Computed values

clean Mo(110) surface, surface Mo atom (bonded to 10 Mo, and to F of the adsorbate; level with the adsorbate-free surface's top heavy atom; one of 2 alike) beside reacted HF (split into F (on Mo) and H (on Mo)), adsorption density 0.89 nm⁻² | r2SCAN on r2SCAN+rVV10 geometries (remark: other products may be lower) | Bader charge of Mo (ground state): 0.14 e | Bader charge of Mo (with the core hole, counting its charge): -0.27 e